Computed values

1. oxygen adsorbed on Ti(0001) after dosing 100 L O₂ at 300 K: BEEF-vdW (VASP) adsorption energy of the last O atoms -4.21 eV, mean O adsorption energy -5.20 eV
2. oxygen adsorbed on Pt(111) after dosing 1 L O₂ at 400 K: r2SCAN (VASP) adsorption energy of the last O atoms -1.20 eV, mean O adsorption energy -1.20 eV
3. oxygen on Ir(111), after 50 L of O2 at 280 K: BEEF-vdW (VASP, hop ceiling: 3) adsorption energy of the last O atoms -0.62 eV, mean O adsorption energy -1.27 eV
4. oxygen on a monolayer of Pt on Ru(0001), after 30 L of O2 at 200 K: the mean of r2SCAN and BEEF-vdW adsorption energy of the last O atoms -0.37 eV, mean O adsorption energy -0.31 eV
5. O/Rh(1 ML)/Ir(111) (100 L O₂ dosed at 600 K): the mean of r2SCAN and BEEF-vdW adsorption energy of the last O atoms -1.04 eV, mean O adsorption energy -1.68 eV
6. oxygen on a monolayer of Pt on Ir(111), after 1000 L of O2 at 450 K: BEEF-vdW (VASP) adsorption energy of the last O atoms -0.55 eV, mean O adsorption energy -0.47 eV
7. oxygen adsorbed on Pd(111) after dosing 1 L O₂ at 700 K: r2SCAN (VASP) adsorption energy of the last O atoms -1.59 eV, mean O adsorption energy -1.61 eV
8. oxygen adsorbed on Nb(110) after dosing 100 L O₂ at 350 K: BEEF-vdW (VASP) adsorption energy of the last O atoms -3.38 eV, mean O adsorption energy -4.11 eV
9. oxygen adsorbed on W(110) after dosing 10 L O₂ at 300 K: BEEF-vdW (VASP) adsorption energy of the last O atoms -3.25 eV, mean O adsorption energy -3.75 eV
10. oxygen adsorbed on Co(0001) after dosing 30 L O₂ at 400 K: r2SCAN (VASP) adsorption energy of the last O atoms -2.35 eV, mean O adsorption energy -2.61 eV
11. oxygen adsorbed on Ru(0001) after dosing 100 L O₂ at 300 K: r2SCAN (VASP) adsorption energy of the last O atoms -2.06 eV, mean O adsorption energy -2.57 eV
12. oxygen adsorbed on Mo(110) after dosing 30 L O₂ at 450 K: r2SCAN (VASP) adsorption energy of the last O atoms -4.14 eV, mean O adsorption energy -4.30 eV
13. O/Mo(1 ML)/W(110) (10 L O₂ dosed at 300 K): the mean of r2SCAN and BEEF-vdW adsorption energy of the last O atoms -3.65 eV, mean O adsorption energy -3.98 eV
14. oxygen adsorbed on V(110) after dosing 3 L O₂ at 350 K: PET-MAD (a learned potential) adsorption energy of the last O atoms -5.33 eV, mean O adsorption energy -6.12 eV
15. oxygen adsorbed on Ta(110) after dosing 300 L O₂ at 600 K: the mean of r2SCAN and BEEF-vdW (remark: a saddle wasn't confirmed) adsorption energy of the last O atoms -3.79 eV, mean O adsorption energy -4.51 eV
16. O/Pd(1 ML)/Pt(111) (1 L O₂ dosed at 700 K): the mean of r2SCAN and BEEF-vdW (remark: a saddle wasn't confirmed) adsorption energy of the last O atoms -1.26 eV, mean O adsorption energy -1.25 eV
17. O/Pd(1 ML)/Ru(0001) (30 L O₂ dosed at 200 K): BEEF-vdW (VASP) adsorption energy of the last O atoms -0.62 eV, mean O adsorption energy -0.61 eV
18. oxygen adsorbed on Os(0001) after dosing 1000 L O₂ at 250 K: BEEF-vdW (VASP) adsorption energy of the last O atoms -1.43 eV, mean O adsorption energy -2.00 eV
19. O/Rh(1 ML)/Ru(0001) (3 L O₂ dosed at 400 K): the mean of r2SCAN and BEEF-vdW adsorption energy of the last O atoms -1.83 eV, mean O adsorption energy -1.85 eV
20. oxygen on a monolayer of Rh on Pt(111), after 300 L of O2 at 600 K: r2SCAN (VASP) adsorption energy of the last O atoms -1.77 eV, mean O adsorption energy -2.22 eV